Computed values

With GGA-PBE, we obtain for willemite-II Si₃N₄ (space group I4̄3d) (biaxially strained by -1.5% in the (111) plane, cell otherwise fixed) an average nearest-neighbour interatomic distance of 1.736 Å, a minimum distance from Si to its nearest neighbors of 1.734 Å and a longest Si–X distance (X = first-shell neighbor) of 1.744 Å.

With GGA-PBE, we obtain for TiSiO₄ (space group Cmmm) (biaxial ε_∥ = -1.6%, (010) plane) a longest O–X distance (X = first-shell neighbor) of 2.022 Å and an ε_⊥ (normal to the (010) plane) of 0.303 %.

With RPBE, we obtain for a freestanding sheet of ordered SnS₀.₅Se₀.₅ (remark: doubtful) an ionisation energy of 4.44 eV.

Calculations on CrPO5 (space group P4/n) with GGA-PBEsol yield a net spin moment of 0.14 μB per atom.